First-principles data

Crystal  Space group  Case  Functional  E(ε) − E(0) [meV/atom]  Average in-plane stress (tensile positive) [GPa]
B3 AlP  -  (001) in-plane biaxial strain of +2%  PET-MAD-S 1.6 (machine-learned potential)  6.155  2.342
Mg2GeO4  Fd-3m  +0.75% biaxial strain in the (001) plane  PET-MAD-S 1.6 (machine-learned potential)  1.080  2.271
CuAu-ordered Ga0.5Al0.5N  -  (001) in-plane biaxial strain of -0.5%  PBE+D3  0.545  -1.375
CdTe  -  (001) in-plane biaxial strain of -1.5%  r2SCAN  2.231  -0.621